Computed values

compound  space group  case  functional  remark  net spin on all the In atoms [electrons]  net spin on all the O atoms [electrons]
bixbyite In2O3  Ia-3  vacancy of In, charge +2, spin 3/2, on the In site with 6 O at a mean 2.19 Å, about C2 symmetry  DD-PBE0 on HSE06 geometries  a lower, rearranged state exists; the state is in doubt; the ground state is unsure  -0.04  3.04